First-principles data

Within strained cells' levels (r2SCAN, without spin-orbit coupling), TaI2Br2 in Immm, orthorhombic is found to have a valence-band deformation potential of 1.2 eV.

ZnGa2GeN4 in I-42m, tetragonal was studied in strained cells' levels (r2SCAN, without spin-orbit coupling), where its valence-band deformation potential equals 1.3 eV.

cadmium tin diphosphide chalcopyrite was studied in strained cells' levels (r2SCAN, without spin-orbit coupling), where its valence-band deformation potential equals 1.3 eV.

BaAgTeF in P4/nmm was studied in strained cells' levels (r2SCAN, without spin-orbit coupling), where its valence-band deformation potential equals 1.8 eV.

Within strained cells' levels (r2SCAN, without spin-orbit coupling), Mg2ZnS3 in Cc, monoclinic is found to have a valence-band deformation potential of 1.9 eV.

Nb2Pd3Se8 in Pbam was studied in strained cells' levels (r2SCAN, without spin-orbit coupling), where its valence-band deformation potential equals 1.7 eV.

Ca2CdSb2 in Pnma, orthorhombic was studied in strained cells' levels (r2SCAN, without spin-orbit coupling), where its valence-band deformation potential equals 1.2 eV.

beryllium diphosphide in C2/c, monoclinic was studied in strained cells' levels (r2SCAN, without spin-orbit coupling), where its valence-band deformation potential equals 3.1 eV.

Within strained cells' levels (r2SCAN, without spin-orbit coupling), ottemannite ditin trisulfide in Pnma, orthorhombic is found to have a valence-band deformation potential of 3.6 eV.

Within strained cells' levels (r2SCAN, without spin-orbit coupling), Zn4SeS3 in R3m, rhombohedral is found to have a valence-band deformation potential of 3.1 eV.

Within strained cells' levels (r2SCAN, without spin-orbit coupling), NaMgBO3 in C2/c is found to have a valence-band deformation potential of 1.3 eV.

BiSc3S6 in P21/m, monoclinic was studied in strained cells' levels (r2SCAN, without spin-orbit coupling), where its valence-band deformation potential equals 0.9 eV.

magnesium indium telluride in I-4, tetragonal was studied in strained cells' levels (r2SCAN, without spin-orbit coupling), where its valence-band deformation potential equals 1.5 eV.

Within strained cells' levels (r2SCAN, without spin-orbit coupling), Ag2BeGeSe4 in I-4, tetragonal is found to have a valence-band deformation potential of 2.2 eV.

Within strained cells' levels (r2SCAN, without spin-orbit coupling), AgZn2InS4 in I-42m is found to have a valence-band deformation potential of 2.1 eV.

Within strained cells' levels (r2SCAN, without spin-orbit coupling), Sc2SeS2 in Fddd, orthorhombic (temperature: 300, bands: hse06, carriers: holes, doping: 19) is found to have a valence-band deformation potential of 2.9 eV.